Calculated properties

CaAl2Si2-type BaMg2As2 [P-3m1], (11-20) surface, 6.7 Å film by r2SCAN → E_vac − E_CBM 2.9 eV
trigonal MgCd₂S₃ [P3̄m1], (101̄0) facet, 13.1 Å film by r2SCAN → E_vac − E_CBM 5.1 eV
InGaN2 [Pmc21], (100) surface, 8.3 Å film by r2SCAN → E_vac − E_CBM 4.6 eV
GeTe, (100) film, about 12 Å thick by MS2 → E_vac − E_CBM 3.8 eV